Simulation summary

Q: What does transition-state theory on r²SCAN+rVV10 give for the reaction O-[C6H15Si]* + Ru(EtCp)2 → O-Ru(EtCp)* + [C6H15Si]EtCp (Ru(EtCp)2 = bis(ethylcyclopentadienyl)ruthenium) at a full inhibitor layer of butyl(dimethylamino)dimethylsilane (bound by SiMe2(nBu)(NMe2) + H* → SiC6H15* + C2H7N; 2.1 per nm²), less one molecule per cell, on amorphous SiO2 with 4.1 OH per nm² (1.45 nm² cell, gas at 10 Pa) (remark: not checked against measurements; a higher saddle may lie on the way; from a constrained structure, not a true saddle; one patch of a glass that a learned potential made; the slab has a lower form; with estimated vibrations)?
A: The log10 of the attempt frequency for reaction from the adsorbed state in s⁻¹ at 250 °C is 12.0 and the log10(k/s⁻¹) from the adsorbed state at 250 °C is -28.0.

Q: What does transition-state theory on r²SCAN+rVV10 give for the reaction AlMe2(OiPr) → AlMe(OiPr)* + Me* (AlMe2(OiPr) = isopropoxodimethylaluminium) at a full inhibitor layer of butanethiol (bound by BuSH → C4H9S* + ½ H2; 5.7 per nm²) on bare Ru(0001) (1.57 nm² cell, gas at 10 Pa) (remark: not checked against measurements; an unconfirmed saddle; the inhibitors move aside, over an unknown barrier; with estimated vibrations)?
A: The log10 of the attempt frequency for reaction from the adsorbed state in s⁻¹ at 250 °C is 11.0 and the log10(k/s⁻¹) from the adsorbed state at 250 °C is -9.5.

Q: What does transition-state theory on r²SCAN+rVV10 give for the reaction [C4H9S]* + Ru(dmbd)(CO)3 → [C4H9S]Ru(dmbd)(CO)2* + CO (Ru(dmbd)(CO)3 = tricarbonyl(2,3-dimethylbutadiene)ruthenium) at a full inhibitor layer of butanethiol (bound by BuSH → C4H9S* + ½ H2; 6.1 per nm²), less one molecule per cell, on bare Cu(111) (1.48 nm² cell, gas at 10 Pa) (remark: not checked against measurements; a higher saddle may lie on the way; a spectator ligand has slipped on or left its metal; with estimated vibrations)?
A: The log10 of the attempt frequency for reaction from the adsorbed state in s⁻¹ at 250 °C is 11.1 and the log10(k/s⁻¹) from the adsorbed state at 250 °C is -19.6.

Task: estimate the transition-state theory on r²SCAN+rVV10 result for the reaction Si-H* + MoO2Cl2 → Si-Cl* + MoHO2Cl on H–Si(110) (every top-layer Si singly H-terminated) (1.25 nm² supercell, gas pressure 10 Pa) (remark: this method missed its lab check on sticking probabilities; with estimated vibrations).
Answer: log10 of the attempt frequency for reaction from the adsorbed state in s⁻¹ at 250 °C 11.8 and log10(k/s⁻¹) from the adsorbed state at 250 °C -1.0